DFT results

non-crystalline In–Ga–Zn oxide with [In]:[Ga]:[Zn] = 5:1:3, O atom (of a hydroxyl; neighbours Zn at 2.02 Å (which has 5 O), In at 2.17 Å (5 O), In at 2.54 Å (6 O); H at 1.007 Å; 1.01 Å from the defect) at interstitial H (charge -1; as a hydroxyl; nearest metals Zn at 2.3 Å, In at 2.6 Å, Ga at 2.8 Å, In at 2.9 Å and Zn at 3.0 Å) by HSE06 ΔSCF on r2SCAN geometries (remark: a learned potential made the glass; it may ionize in a larger cell; metals trap two of the electrons, and in HSE06 such forms are almost never as stable as charge +1; without the cell's charged background, about 0.2 eV higher per unit of positive charge) => O 1s core-level shift (CLS) from the mean O binding energy in the pristine film 0.97 eV
ZrSSe (Se/Zr/S, bottom to top) atop monolayer HfSe2, AbC CaB stacking, bottom-up stacking notation, uppercase anions, strained into a commensurate 1×1 cell by DFT (LDA) (remark: not checked against measurements; rough, as the gap is nearly or fully closed) => E_rel (reference: AbC AbC stacking) 92.11 meV per unit cell, van der Waals gap (distance between facing atomic planes) 3.488 Å, electrostatic potential step Δφ across the slab (vacuum above minus below) 32.8 mV
unpassivated Ge(100) p(2×2) surface with buckled dimers, reaction Zr(NMe2)4 → Zr(NMe2)3* + NMe2* (dissociative adsorption), slab model with a 1.28 nm² lateral cell by rev-vdW-DF2//r2SCAN+rVV10 (remark: r2SCAN+rVV10 missed its lab check on barriers; crowded by its periodic images; the saddle may be that of another motion) => forward reaction barrier from the adsorbed state 0.45 eV, transition state energy with respect to the isolated reactants -1.95 eV, backward reaction barrier 0.03 eV
non-crystalline In–Ga–Zn oxide with [In]:[Ga]:[Zn] = 3:1:1, Ga atom (bonded to 4 O; 3.16 Å from the defect) at an O vacancy (charge 0; the missing O was bonded to 2 In, 1 Ga and 1 Zn; nearest metals Ga at 1.4 Å, In at 2.0 Å, In at 2.2 Å, Zn at 2.6 Å and Ga at 3.2 Å) by HSE06 on r2SCAN geometries (remark: such values missed their lab check; a learned potential made the glass; it may ionize in a larger cell) => ⁷¹Ga quadrupole coupling C_Q (eQV_zz/h) -12.9 MHz
SiO2/Si(001) interface, Si dangling bond (backed by three Si, a centre of the Pb family) near the interface, 0.9 Å into the Si from interface 1, total charge 0, reaction: Si-H + HF → Si-F + H2 by hybrid DFT (HSE06) (remark: one path at one site in one model; not checked against measurements) => E_a (forward) 1.50 eV, activation energy for the reverse reaction, E_a,r 2.24 eV, reaction energy -0.74 eV
Mo36Si54N10 in amorphous form, melt-and-quench method by DFT-PBEsol (remark: a learned potential made the glass) => mass density 6.09 g/cm^3
zircon-type HfSiO4, H_{i}–F_{O} center, charge -1, spin 1/2, about C1 symmetry, nucleus: O with 1 Si at 1.61 Å and 2 Hf at 2.20 Å, 2.2 Å from the atom with the most spin by DD-PBE0 on HSE06 geometries (remark: this charge is never the stable one; the sign means little, as η is near 1) => ¹⁷O quadrupole coupling constant 2.78 MHz
α-SiO2(0001) (quartz) with 9.7 geminal Si–OH per nm², one impact of a neutral 50 eV Ar atom, incident along the normal, aimed at a point 0.1 Å from the highest Si atom, on a line that passes 1.36 Å from O at the top and 1.42 Å from O 0.2 Å below the top, slab at 0 K by DFT (r2SCAN) (remark: not checked against measurements; one trajectory, not a mean) => total-energy difference, final state (relaxed slab, departed species at rest) minus initial state (undisturbed slab, free projectile) 4.33 eV
rutile TiO2, point defect Ni_{Ti}, charge -1, spin 1/2, about C2h symmetry, nucleus: O with 2 Ti at 1.87 Å and 1 Ni at 2.05 Å, 2.05 Å from the atom with the most spin, mean of 2 alike by PBEsol on HSE06 geometries => ¹⁷O hyperfine coupling (A_xx + A_yy + A_zz)/3 -57.7 MHz, ¹⁷O dipolar hyperfine coupling T (A∥ = a_iso + 2T) -9.63 MHz, ¹⁷O quadrupole coupling constant -2.90 MHz, ∫(ρ↑ − ρ↓) dV over the atom's Voronoi cell 0.067 electrons
wurtzite AlN (space group P63mc), B on Al's site next to interstitial H, net spin 1 μB at charge 0 and 0 μB at charge -1, in a metastable form at charge -1 by hybrid DFT (HSE06) (remark: one charge is never the lowest (negative U); such values missed their lab check) => PL band width W(0 K) for hole capture by the -1 state 0.76 eV
Ni(CO)2 adsorbed on the Al-terminated Ni2Al3(10-11) surface by optB88-vdW//rev-vdW-DF2 (remark: the same calculation in rev-vdW-DF2 missed its lab check) => E_form using solid Ni and CH4, H2O and H2 gases as references 1.64 eV
amorphous In-Zn oxide (In:Zn = 1:2), O atom (bonded to 1 In and 3 Zn; 3.31 Å from the defect) at an O vacancy holding one H (charge +1; as H on metal; the missing O was bonded to 4 Zn; nearest metals Zn at 1.8 Å, Zn at 1.8 Å, Zn at 2.0 Å, Zn at 2.4 Å and Zn at 3.1 Å) by DFT (r2SCAN) (remark: such values missed their lab check; a learned potential made the glass) => ¹⁷O quadrupole coupling constant (C_Q) -1.20 MHz, electric field gradient asymmetry parameter 0.66
an adlayer of CH3O on Al-terminated D023-ZrAl3(110), 1.47 nm² cell by rev-vdW-DF2 => WF at 5.4 per nm² 2.55 eV, average Bader charge per adsorbate at a coverage of 5.4 nm⁻² -0.97 e
pristine Cu2O(111) surface, reaction CuCl(py)* + H* (on O) → Cu vacancy holding 1 H + CuCl(py)(g) (py = pyridine) at a top Cu atom (originally bonded to 1 O), periodic surface cell, 1.24 nm² in area by r2SCAN+rVV10 (remark: not checked against measurements; its electronic state is in doubt) => desorption energy (E_des) of the etch product 2.96 eV
bare GaAs(110) surface, recoil ejection of As from the surface, kick 50° from the outward normal at a random open azimuth to the outermost As, which has 3 As-Ga bonds to the surface, 1.35 nm² cell at 0 K, single trajectory after a 10.06 eV recoil by r2SCAN molecular dynamics => mag. moment on the As (atomic spheres, 15.84 fs) 0.00 μB, mag. moment on the As (atomic spheres, 32.37 fs) 0.00 μB, mag. moment on the As (atomic spheres, 48.48 fs) 0.70 μB, mag. moment on the As (atomic spheres, 65.7 fs) 0.82 μB, mag. moment on the As (atomic spheres, 86.68 fs) 0.95 μB, mag. moment on the As (atomic spheres, 112.17 fs) 1.09 μB
amorphous oxide of In and Ga in the atomic ratio 1:2, Ga atom (neighbours O at 1.82, 1.84, 1.85 and 1.87 Å; nearest metal Ga at 3.01 Å; 2.05 Å from the defect) at an O vacancy (charge +2; the missing O was bonded to 1 In and 2 Ga; nearest metals Ga at 2.0 Å, Ga at 2.1 Å, In at 2.2 Å, Ga at 3.3 Å and Ga at 3.5 Å) by DFT (r2SCAN) (remark: such values missed their lab check; a learned potential made the glass) => ⁷¹Ga quadrupole coupling C_Q (eQV_zz/h) 15.8 MHz, electric field gradient asymmetry parameter 0.44
amorphous oxide of In and Ga in the atomic ratio 2:1, O atom (bonded to 4 In; 3.33 Å from the defect) at an O vacancy holding two H (charge +2; as one H on metal and a hydroxyl; the missing O was bonded to 1 In and 2 Ga; nearest metals Ga at 2.0 Å, Ga at 2.1 Å, In at 2.4 Å, In at 3.0 Å and Ga at 3.7 Å) by DFT (r2SCAN) (remark: such values missed their lab check; a learned potential made the glass) => ¹⁷O quadrupole coupling constant (C_Q) -2.35 MHz, electric field gradient asymmetry parameter 0.76
non-crystalline In–Ga–Zn oxide with [In]:[Ga]:[Zn] = 3:2:1, O atom (of a hydroxyl; neighbours Ga at 1.86 Å (which has 5 O), Ga at 2.02 Å (5 O); H at 1.054 Å; 1.05 Å from the defect) at an O vacancy with two H 2.1 and 4.1 Å away (charge +2; as one H on metal and a hydroxyl; the missing O was bonded to 1 In and 2 Ga; the metals nearest to the vacant site are Ga at 2.4 Å, In at 2.5 Å, Ga at 2.6 Å, In at 3.2 Å and In at 3.3 Å) by LAK on r2SCAN geometries (remark: such values missed their lab check; a learned potential made the glass; the sign means little, as η is near 1) => ¹⁷O quadrupole coupling constant (C_Q) -3.43 MHz, electric field gradient asymmetry parameter 0.94
monoclinic ZrO2 (space group P21/c), point defect Pd_{Zr}, defect charge -3, electron spin 1/2, point symmetry ~C1 by r2SCAN on HSE06 geometries => summed spin population Σρ(O) 0.23 electrons, summed spin population Σρ(Pd) 0.73 electrons, summed spin population Σρ(Zr) 0.04 electrons
ZrSi2 (space group Cmcm), O trapped at a vacancy of Zr by PBEsol on rescaled r2SCAN geometries (remark: not checked against measurements) => log₁₀(N_vac/N_host) for a trapped O fraction of 0.5 at T = 100 °C -12.2, log₁₀(N_vac/N_host) for a trapped O fraction of 0.5 at T = 400 °C -7.1, log₁₀(N_vac/N_host) for a trapped O fraction of 0.5 at T = 800 °C -4.8
hexagonal La2O3, substitutional vanadium impurity at the lanthanum site, charge +2, atom: O with 5 La at 2.40 to 2.85 Å, 3.6 Å from the defect by r2SCAN ΔSCF (remark: such values missed their lab check) => O 1s XPS chemical shift vs. the equivalent site in the defect-free crystal -0.11 eV, O 1s XPS chemical shift vs. the mean of all oxygen sites in the defect-free crystal -0.37 eV, O 1s initial-state CLS vs. the equivalent site in defect-free bulk -0.17 eV, final-state contribution to the O 1s core-level shift relative to the same site in the perfect crystal 0.06 eV
the reaction Co(cyclo[CCHCHCHCH])* → Co* + cyclo[CCHCHCHCH]* on Co/Si-terminated CoSi2(110) by rev-vdW-DF2 (remark: this method puts whole depositions too far uphill) => reaction energy E_rxn, non-interacting separate adsorbates -0.26 eV
gas-phase ligand exchange via proton transfer RhCl3 + (CH3)2NNH2 → Rh(CH3N(CH3)NH)Cl2 + HCl by r2SCAN-D4//ωB97X-D3(BJ) (remark: the same calculation in ωB97M-V missed its lab check on transition metals' reaction enthalpies; a ground state's spin is unsure) => molar reaction enthalpy Δ_rH at T = 298 K -111.1 kJ/mol
amorphous oxide of In and Ga in the atomic ratio 1:5, O atom (neighbours Ga at 1.85 Å (which has 4 O), Ga at 1.89 Å (4 O), In at 2.13 Å (5 O); 2.38 Å from the defect) at an O vacancy (charge +2; the missing O was bonded to 1 In and 2 Ga; nearest metals Ga at 1.9 Å, In at 2.2 Å, Ga at 2.3 Å, Ga at 3.2 Å and Ga at 3.3 Å), broadening width 1 eV, energies corrected to reproduce the experimental peak in ZnO by LAK with a full core hole on r2SCAN geometries (remark: such values missed their lab check; a learned potential made the glass) => O K-edge absorption onset at a cross section of 0.25 Mb 532.46 eV, O K-edge XAS centroid (528–548 eV) 538.56 eV, energy of the 1st of 2 peaks in the oxygen K-edge X-ray absorption spectrum 533.8 eV, E_peak (O K-edge XAS, 2nd of 2 peaks) 535.8 eV